| crystal | space group | functional | calculated band gap [eV] |
|---|---|---|---|
| MgHg2Se3 | Imm2 | QSGW | 1.49 |
| Be1 Hg4 Mg8 S16 Zn3 | I-4m2, #119 | r2SCANh | 2.86 |